Calculated properties

| Compound | System | Method | Remark | E_pass (N2 and H2 molecular references, < 0 if exothermic) at E_F = E_midgap of amorphous InGaZnO4 [eV] | Passivation energy, NH3 in and H2 out, exothermic < 0, Fermi level at amorphous InGaZnO4 mid-gap [eV] |
|---|---|---|---|---|---|
| an O vacancy with added NH near the interface of amorphous SiO2 on amorphous InGaZnO4 (model 2) | 2.3 Å into the amorphous InGaZnO4 from interface 1 | HISS | one site in one model; the defect moves or rebonds away from this site; an unsure charge correction; a lower structure may be missing; the passivant doesn't stay bonded at the defect; includes a wider rearrangement of the stack; not checked against measurements | 1.55 | 2.77 |